First-principles data

crystal; case; functional; d_min(N_ads-Cu_surf) [Å]
N,N'-diisopropylformamidine adsorbed on bare Cu(111); coverage 0.67 × 10¹⁴ cm⁻², molecular state; vdW-DF2; 2.12